Calculations on Ga substituting for Cd (3-fold site) in KCd4P3 in R-3m (1 in 16) with HSE06 (remark: doubtful) yield a substitution energy E_sub of 0.63 eV.

Calculations on a zirconium-for-calcium substitution (ZrCa) in AlCa4Sn3 in C2/c (on 1 of 16 sublattice sites) with PBEsol yield a substitution energy E_sub of 1.25 eV.

Calculations on a platinum-for-nickel substitution (PtNi) in MnNi2Sc2 in C2/m (on 1 of 12 sublattice sites) with r²SCAN yield a substitution energy E_sub of -1.62 eV.

With r²SCAN, we obtain for Li substituting for Cu (next to 8 Al, 5 Cu and 1 Ir) in IrCo4Cu3Al8 in Pmm2 (1 in 6) (remark: doubtful) a substitution energy E_sub of 0.08 eV.